First-principles data

1T-vanadium diselenide, Se-site I (I_Se), 1 of 18 replaced
functional: r2SCAN+D3(BJ)
remark: doubtful: it includes the strain energy of another functional's geometry
energy of substitution: 0.02 eV

ilmenite-type CaSnO₃, rhenium dopant on a tin site, 1 in every 8 substituted
functional: PET-OMat-S (machine-learned potential)
energy of substitution: 1.84 eV

SSe₃W₂ (space group P3m1), W-site Mo (Mo_W) (site 4 of 4), 1 of 12 replaced
functional: HSE06
remark: doubtful: it includes the strain energy of another functional's geometry
energy of substitution: -0.40 eV

CCrNNb (space group P4/mmm), N-site P (P_N), 1 of 8 replaced
functional: LDA
remark: doubtful: it includes the strain energy of another functional's geometry
energy of substitution: 2.86 eV

Bi₂Ge₂Te₅ (space group P1), Te-site Br (Br_Te) (site 10 of 10), 1 of 20 replaced
functional: PBEsol
energy of substitution: -0.51 eV

Ca3CoIn3Sn2 (space group P-62m), Mg substituting for Sn, 1 in 6
functional: HSE06
energy of substitution: 0.92 eV

Rh₃SnSr₂ (space group R3̄m), Sr-site Ca (Ca_Sr), 1 of 8 replaced
functional: rev-vdW-DF2
remark: doubtful: it includes the strain energy of another functional's geometry
energy of substitution: -0.34 eV

Ti2Pt3S5Se5 (space group P1), Sc substituting for Ti (next to 3 S and 3 Se), 1 in 4
functional: rVV10
energy of substitution: -0.78 eV

rhombohedral antimony telluride (space group R3̄m), Sb-site Li (Li_Sb), 1 of 14 replaced
functional: r2SCAN+rVV10
energy of substitution: -0.99 eV

BaZnP₂O₇ (barium zinc pyrophosphate) (space group P1̄), Ba-site Rb (Rb_Ba), 1 of 4 replaced
functional: BEEF-vdW
remark: doubtful: it includes the strain energy of another functional's geometry
energy of substitution: 5.21 eV

InNi₃ (space group Pm3̄m), In-site Ru (Ru_In), 1 of 8 replaced
functional: PBEsol
energy of substitution: 0.38 eV

In3GaS4Te2 (space group Cm), N substituting for S (site 4 of 4), 1 in 12
functional: PBEsol
energy of substitution: 2.67 eV

La2CoPdC (space group P4/mmm), Ag substituting for Pd, 1 in 6
functional: HSE06
energy of substitution: 1.10 eV

AuNa₂Sb (space group Cmcm), Sb-site P (P_Sb), 1 of 8 replaced
functional: HSE06
remark: doubtful: it includes the strain energy of another functional's geometry
energy of substitution: 0.17 eV

AlCa₆Mg₅ (space group C2/m), Mg-site Zn (Zn_Mg) (site 1 of 3), 1 of 10 replaced
functional: HSE06
remark: doubtful: it includes the strain energy of another functional's geometry
energy of substitution: -0.13 eV

Pd₄SiSr (space group Pmma), Sr-site Y (Y_Sr), 1 of 4 replaced
functional: r2SCAN
energy of substitution: -0.91 eV

YB2C2 (space group I4/mcm), Sr substituting for Y, 1 in 8
functional: HSE06
remark: doubtful
energy of substitution: 1.09 eV

CdN₂Si (space group I4̄2d), Si-site Sb (Sb_Si), 1 of 8 replaced
functional: PBEsol
energy of substitution: 5.45 eV

zero-dimensional perovskite Cs4PbBr6 (space group R-3c), Ga substituting for Pb, 1 in 4
functional: r2SCAN+rVV10
energy of substitution: 1.57 eV

AsCuZn (space group F4̄3m), Zn-site Ga (Ga_Zn), 1 of 8 replaced
functional: LDA
remark: doubtful: it includes the strain energy of another functional's geometry
energy of substitution: 0.09 eV

Ca₂Ge₂NiRh (space group P4̄m2), Rh-site Pt (Pt_Rh), 1 of 4 replaced
functional: PBEsol
energy of substitution: -0.12 eV

Ga₆SeTe₅, Ga-site Hg (Hg_Ga) (site 2 of 6) in a sheet, 1 of 18 replaced
functional: PBEsol
energy of substitution: 1.19 eV

Al₂CuNi₃Ti₂ (space group P3m1), Ni-site Pd (Pd_Ni) (next to 3 Al, 1 Cu, 3 Ni and 4 Ti), 1 of 12 replaced
functional: r2SCAN
energy of substitution: -0.05 eV

F₅OTiTl₃ (space group P1), Ti-site Zr (Zr_Ti), 1 of 4 replaced
functional: HSE06
energy of substitution: -0.94 eV

MgSc₄Y (space group P4/mmm), Y-site Hf (Hf_Y), 1 of 4 replaced
functional: HSE06
remark: doubtful: it includes the strain energy of another functional's geometry
energy of substitution: 0.31 eV

chalcopyrite silver aluminum telluride, Ag-site Lu (Lu_Ag), 1 of 10 replaced
functional: r2SCAN
remark: doubtful: it includes the strain energy of another functional's geometry
energy of substitution: 0.85 eV

In2AlN3 (space group P3m1), C substituting for N (site 2 of 6), 1 in 18
functional: PBEsol
energy of substitution: 3.19 eV

GaInPSb (space group P3m1), Sb-site Te (Te_Sb), 1 of 9 replaced
functional: AM05
remark: doubtful: it includes the strain energy of another functional's geometry
energy of substitution: 0.04 eV

Ag₂BaSe₃SnTe (space group P1), Sn-site In (In_Sn), 1 of 4 replaced
functional: HSE06
remark: doubtful: it includes the strain energy of another functional's geometry
energy of substitution: -0.01 eV

Pb4SnS3Se2 (space group Cm), P substituting for Se (next to 6 Pb), 1 in 6
functional: r2SCAN
energy of substitution: 1.84 eV

Ca₂Cu₄GeSi (space group P3̄m1), Cu-site Zn (Zn_Cu) (next to 3 Cu and 3 Si), 1 of 16 replaced
functional: HSE06
energy of substitution: 0.22 eV

Al₂As₄In₅N₃ (space group R3m), In-site Zn (Zn_In) (site 5 of 5), 1 of 15 replaced
functional: PBEsol
energy of substitution: -0.43 eV